| formula | symmetry | functional | result |
|---|---|---|---|
| InAlCrF6 | C2, no. 5 | r2SCAN+U | mean Bader basin volume (In) 31.5 Å³; mean Bader basin volume (Al) 3.0 Å³; mean Bader basin volume (Cr) 11.4 Å³; mean Bader basin volume (F) 15.6 Å³ |
| La2PdPt4Si3 | P-4m2 | DFT-r2SCAN | mean Bader basin volume (La) 20.0 Å³; mean Bader basin volume (Pd) 17.3 Å³; mean Bader basin volume (Pt) 22.9 Å³; mean Bader basin volume (Si) 12.8 Å³ |
| Sr2PdPt3Sn4 | P-4m2, no. 115 | DFT-r2SCAN | mean Bader basin volume (Sr) 19.3 Å³; mean Bader basin volume (Pd) 22.7 Å³; mean Bader basin volume (Pt) 27.9 Å³; mean Bader basin volume (Sn) 21.7 Å³ |
| Zn2PtBr8 | C2/m | r2SCAN+rVV10 | mean Bader basin volume (Zn) 13.4 Å³; mean Bader basin volume (Pt) 16.3 Å³; mean Bader basin volume (Br) 33.8 Å³ |
| Sc3MgRh2 | P4/mmm | DFT-r2SCAN | mean Bader basin volume (Sc) 12.1 Å³; mean Bader basin volume (Mg) 21.7 Å³; mean Bader basin volume (Rh) 27.3 Å³ |
| Ba6CuN2 | C2/m, no. 12 | r2SCAN+rVV10 | mean Bader basin volume (Ba) 44.6 Å³; mean Bader basin volume (Cu) 49.0 Å³; mean Bader basin volume (N) 23.8 Å³ |
| BaSr2GeO | P4/mmm, no. 123 | r2SCAN+rVV10 | mean Bader basin volume (Ba) 27.3 Å³; mean Bader basin volume (Sr) 20.9 Å³; mean Bader basin volume (Ge) 51.2 Å³; mean Bader basin volume (O) 15.7 Å³ |
| LaCuSnS3 | Pnma, no. 62 | DFT-r2SCAN | mean Bader basin volume (La) 21.1 Å³; mean Bader basin volume (Cu) 13.1 Å³; mean Bader basin volume (Sn) 22.5 Å³; mean Bader basin volume (S) 25.6 Å³ |
| NaSrPS4 | P21/m | r2SCAN+rVV10 | mean Bader basin volume (Na) 10.6 Å³; mean Bader basin volume (Sr) 18.5 Å³; mean Bader basin volume (P) 9.9 Å³; mean Bader basin volume (S) 32.4 Å³ |
| LaYSb | I4/mmm | r2SCAN+rVV10 | mean Bader basin volume (La) 27.2 Å³; mean Bader basin volume (Y) 19.1 Å³; mean Bader basin volume (Sb) 41.6 Å³ |
| Pd6Au2BP | R-3 | DFT-r2SCAN | mean Bader basin volume (Pd) 15.6 Å³; mean Bader basin volume (Au) 19.3 Å³; mean Bader basin volume (B) 6.1 Å³; mean Bader basin volume (P) 12.8 Å³ |
| Sr2Pb2ErCu3O8 | P4/mmm | r2SCAN+U | mean Bader basin volume (Sr) 16.4 Å³; mean Bader basin volume (Pb) 22.1 Å³; mean Bader basin volume (Er) 12.0 Å³; mean Bader basin volume (Cu) 11.3 Å³; mean Bader basin volume (O) 13.1 Å³ |
| TiIrTe4 | P2/m | r2SCAN+rVV10 | mean Bader basin volume (Ti) 10.8 Å³; mean Bader basin volume (Ir) 19.7 Å³; mean Bader basin volume (Te) 32.6 Å³ |
| HfPdAu | C2/m, no. 12 | DFT-r2SCAN | mean Bader basin volume (Hf) 12.8 Å³; mean Bader basin volume (Pd) 18.9 Å³; mean Bader basin volume (Au) 21.0 Å³ |
| Ca2Pt3AuGe4 | P-4m2, no. 115 | DFT-r2SCAN | mean Bader basin volume (Ca) 13.8 Å³; mean Bader basin volume (Pt) 24.9 Å³; mean Bader basin volume (Au) 22.9 Å³; mean Bader basin volume (Ge) 16.7 Å³ |
| MnZrF6·5H2O | C2, no. 5 | r2SCAN+U+rVV10 | mean Bader basin volume (Mn) 10.3 Å³; mean Bader basin volume (Zr) 9.2 Å³; mean Bader basin volume (O) 18.1 Å³; mean Bader basin volume (H) 1.6 Å³; mean Bader basin volume (F) 13.9 Å³ |